DFT results

At the PBEsol level, Ba4O3 [#215] shows a formation energy from the elements of -2.1 eV/atom.